First-principles data

W(NH2)F5 + NH3 → W(NH2)2F4 + HF TS (protolysis, gas phase), S = 0 pathway by ωB97X-V → r(W–F) for the bond being broken 2.69 Å, W–F Mayer BO (bond being broken) 0.20, r(H–N) for the bond being broken 1.54 Å, H–N Mayer BO (bond being broken) 0.21, incipient W–N bond distance 2.07 Å, W–N Mayer bond order (forming bond) 0.94
post-reaction complex of the gas-phase protolysis WH3F3 + H2 → WH4F2 + HF, total electron spin 0 by ωB97X-V → r_W–F (bond cleaved in the reaction) 2.45 Å, W-F Mayer bond order (bond broken by the reaction) 0.23, internuclear distance R(H-H) of the bond that undergoes scission 2.40 Å, Mayer bond order of the H-H bond cleaved in the reaction 0.00, d(W–H) for the bond formed by the reaction 1.67 Å, bond order (Mayer) of the W–H bond formed on going from reactants to products 0.95
post-reaction complex of the gas-phase protolysis WOCl3F + HCl → WOCl4 + HF, total electron spin 0 by ωB97X-D3(BJ) → r_W–F (bond cleaved in the reaction) 2.58 Å, W-F Mayer bond order (bond broken by the reaction) 0.17, r_H–Cl (bond cleaved in the reaction) 2.53 Å, H-Cl Mayer bond order (bond broken by the reaction) 0.03, d(W–Cl) for the bond formed by the reaction 2.33 Å, bond order (Mayer) of the W–Cl bond formed on going from reactants to products 0.99